Calculated properties

The reaction F* + Hf(NEtMe)4 → NEtMe* + HfF(NEtMe)3 (Hf(NEtMe)4 = tetrakis(ethylmethylamido)hafnium) on amorphous HfO2 with a surface F density of 6.7 nm⁻² (simulation cell cross-section 1.19 nm²) was studied in optB88-vdW//r2SCAN+rVV10 (remark: not checked against measurements; one patch of a glass that a learned potential made; the slab has a lower form), where its reaction energy (from the separated reactants to the adsorbed products) equals -2.44 eV, its reaction energy (from the separated reactants to the separated products) equals -0.34 eV and its desorption energy of the gaseous product equals 2.10 eV.

Within r2SCAN+rVV10, the reaction Ru(chd)(CO)3 → Ru(CO)3* + chd* (Ru(chd)(CO)3 = tricarbonyl(1,3-cyclohexadiene)ruthenium) at a full inhibitor layer of acetylacetone (enol) (bound by Hacac → C5H7O2* + ½ H2; 2.7 per nm²), less one molecule per cell, on clean Cu(111) (simulation cell cross-section 1.48 nm²) (remark: not checked against measurements; the inhibitors move aside, over an unknown barrier) is found to have a reaction energy (from the separated reactants to the adsorbed products) of -1.15 eV.

Within r2SCAN+rVV10, the reaction O-H* + Ru(EtCp)2 → O-Ru(EtCp)* + EtCpH (Ru(EtCp)2 = bis(ethylcyclopentadienyl)ruthenium) at a full inhibitor layer of (dimethylamino)dimethyl(3,3,3-trifluoropropyl)silane (bound by SiMe2(C2H4CF3)(NMe2) + H* → SiC5H10F3* + C2H7N; 2.1 per nm²) on OH-terminated amorphous SiO2 (4.1 OH nm⁻²) (simulation cell cross-section 1.45 nm²) (remark: not checked against measurements; one patch of a glass that a learned potential made; the slab has a lower form) is found to have a reaction energy (from the separated reactants to the adsorbed products) of 1.27 eV.

Within optB88-vdW//r2SCAN+rVV10, the reaction [C4H9S]* + InMe3 → Me* + [C4H9S]InMe2 (InMe3 = trimethylindium) at a full inhibitor layer of butanethiol (bound by BuSH → C4H9S* + ½ H2; 5.6 per nm²) on pristine (100) surface of TiN (simulation cell cross-section 1.78 nm²) (remark: not checked against measurements; other bonds change too; the reference layer relaxed to a lower form) is found to have a reaction energy (from the separated reactants to the separated products) of 1.25 eV.